DFT results

r2SCAN+rVV10 run on La4As2PS (P2/m, No. 10) finished: second-order elastic constant C44 = 62.0 GPa, second-order elastic constant C55 = 61.9 GPa, second-order elastic constant C66 = 47.4 GPa, second-order elastic constant C15 = -21.8 GPa, second-order elastic constant C25 = 20.9 GPa, second-order elastic constant C35 = -0.1 GPa
r2SCAN+rVV10 run on KPrTe4 (P4/nbm) finished: hole effective mass m_h* in the (001) plane = 0.26 m₀, c-axis hole mass m_h,c = 14 m₀
r2SCAN meta-GGA run on Zr4PdPt (Cmmm, No. 65) finished: C_abs/V of a small sphere in water (400–700 nm) = 14 μm²/μm³, C_abs/V of a small sphere in water (700–1350 nm) = 4.0 μm²/μm³
r2SCAN+rVV10 run on AgMgZn2Se4 (I-42m, No. 121) finished: minimum zinc–selenium bond distance d_min = 2.44 Å, minimum magnesium–selenium bond distance d_min = 2.56 Å, minimum silver–selenium bond distance d_min = 2.59 Å
r2SCAN meta-GGA run on ZrNb4Mo (C2/m, No. 12) finished: bare Drude plasma energy = 5.05 eV, minimum unscreened ħω_p over polarizations = 4.82 eV, first (lowest) plasmon energy = 10.55 eV, plasmonic figure of merit −ε′/ε″ at 633 nm = 0.26, solar absorptance α_s (opaque) = 32 %, visible light transmittance of a 10 nm film = 20 %
r2SCAN meta-GGA run on La3Cu4Zn4 (Immm, No. 71) finished: C_abs/V of a small sphere in water (400–700 nm) = 21 μm²/μm³, C_abs/V of a small sphere in water (700–1350 nm) = 4.2 μm²/μm³
r2SCAN meta-GGA run on RuAl5 (P-62m, No. 189) finished: spectral reflectance R(λ) at 450 nm = 63 %, spectral reflectance R(λ) at 550 nm = 60 %, spectral reflectance R(λ) at 633 nm = 59 %, spectral reflectance R(λ) at 650 nm = 60 %
r2SCAN+rVV10 run on Gd5Bi3 (Pnma, No. 62) finished: g(E_F) = 0.32 per eV per atom
r2SCAN meta-GGA run on FePdPtZn (I-4m2, No. 119) finished: PDOS(E_F) of iron 3d orbitals per eV per atom of Fe = 0.57, PDOS(E_F) of palladium 4d orbitals per eV per atom of Pd = 0.21, PDOS(E_F) of platinum 5d orbitals per eV per atom of Pt = 0.18, PDOS(E_F) of zinc 3d orbitals per eV per atom of Zn = 0.006
r2SCAN meta-GGA run on Cu5In2S7 (C2, No. 5) finished: volume per atom = 19.4 A^3/atom
r2SCAN meta-GGA run on CaYAgAu (F-43m, No. 216) finished: N(E_F) including spin-orbit coupling = 0.69 per eV per atom
r2SCAN meta-GGA run on YPd8Ag2 (C2/m, No. 12) finished: PDOS(E_F) of yttrium 4d orbitals per eV per atom of Y = 0.18, PDOS(E_F) of palladium 4d orbitals per eV per atom of Pd = 0.66, PDOS(E_F) of silver 4d orbitals per eV per atom of Ag = 0.074
r2SCAN+rVV10 run on orthorhombic copper germanate finished: second-order elastic constant C44 = 33.9 GPa, second-order elastic constant C55 = 28.7 GPa, second-order elastic constant C66 = 37.9 GPa
r2SCAN meta-GGA run on Y4CoGa3 (Pmm2, No. 25) finished: Ga 4p orbital occupancy per atom = 2.5, mean energy of the filled gallium 4p states measured from the Fermi level = -1.85 eV
r2SCAN+rVV10 shifted to the HSE06 gap run on VTc2O8 (C2/m, No. 12) finished: calculated absorption onset energy minus bandgap = 0.23 eV, photon energy at which the direct absorption coefficient reaches 10 μm⁻¹ = 1.06 eV, α_direct at λ = 589 nm = 57 per μm, photovoltaic efficiency limit of a 0.5 μm film from direct optical transitions = 21.6 %
r2SCAN meta-GGA run on Ac3CuGa2O9 (P-3m1) finished: m*_DOS (electrons) = 0.87 m₀, conduction-band effective DOS at 300 K = 2e+19 cm⁻³, energy distance to the next-lowest conduction band with the same spin orientation = 0.36 eV, valence-band hole effective mass = 1.6 m₀, density of states effective mass of holes = 3.5 m₀, effective DOS N_v (T = 300 K) = 1.6e+20 cm⁻³
r2SCAN meta-GGA run on La4Ni3Pd (Pmm2) finished: L* = 79, a* = 0.00, b* coordinate in CIELAB colour space = 3, C* = 3
r2SCAN meta-GGA run on V2RuRh (C2/m, No. 12) finished: V 3d orbital occupancy per atom = 3.8, mean energy of the filled vanadium 3d states measured from the Fermi level = -2.25 eV, Ru 4d orbital occupancy per atom = 7.3, mean energy of the filled ruthenium 4d states measured from the Fermi level = -2.88 eV, Rh 4d orbital occupancy per atom = 8.2, mean energy of the filled rhodium 4d states measured from the Fermi level = -3.38 eV
r2SCAN meta-GGA run on Rb2Li14Pb3O14 (Immm) finished: bulk modulus B_0 = 80 GPa
r2SCAN meta-GGA run on Ca2NiAu3Al4 (P-4m2, No. 115) finished: minimum gold–aluminum bond distance d_min = 2.48 Å, minimum nickel–aluminum bond distance d_min = 2.48 Å, minimum calcium–gold bond distance d_min = 3.25 Å
r2SCAN meta-GGA run on CaAg6Sn6 (Immm, No. 71) finished: Ag 4d orbital occupancy per atom = 9.8, mean energy of the filled silver 4d states measured from the Fermi level = -5.36 eV, Sn 5s orbital occupancy per atom = 1.7, mean energy of the filled tin 5s states measured from the Fermi level = -7.22 eV, Sn 5p orbital occupancy per atom = 2.9, mean energy of the filled tin 5p states measured from the Fermi level = -3.17 eV
r2SCAN meta-GGA run on YPdGe3 (P2/m) finished: average interband dielectric loss factor ε″ over the 800–2500 nm band = 31
r2SCAN+rVV10 run on KAgHoCl5 (C2/c, No. 15) finished: volume per atom = 28.2 A^3/atom
r2SCAN shifted to the HSE06 gap + spin-orbit coupling run on Pb5S2Br6 (C2/m, No. 12) finished: calculated absorption onset energy minus bandgap = 0.33 eV, photon energy at which the direct absorption coefficient reaches 10 μm⁻¹ = 3.10 eV, α_direct at λ = 589 nm = 0.00 per μm, photovoltaic efficiency limit of a 0.5 μm film from direct optical transitions = 12.6 %